Calculated properties

Q: What does DFT (r2SCAN) give for rock-salt ScS?
A: The bulk modulus is 107 GPa.

Task: estimate the r²SCAN+rVV10 result for γ-In2Se3 in P61.
Answer: D_calc 5.36 g/cm^3, E_hull (compound itself excluded from the hull) -20 meV/atom and cohesive energy 3.35 eV per atom
Experimentally, In2Se3 (hexagonal) has a density of 5.8 g/cm³ (298 K). Experimentally, In2Se3 (phase not stated) has a cohesive energy of 3.05 eV per atom (heats of formation).